With HSE06 hybrid DFT, we obtain for a complex of one oxygen vacancy and added NH near the boundary between an amorphous SiO2 film and the underlying amorphous InGaZnO4 (atomistic model 2) (at a depth of 1.7 Å in amorphous SiO2 from interface 1) (remark: one site in one model; a metastable level; this method missed its lab check) a +2/+1 trap level above the valence band edge of amorphous InGaZnO4 of 1.04 eV and a +1/0 trap level above the valence band edge of amorphous InGaZnO4 of 0.40 eV.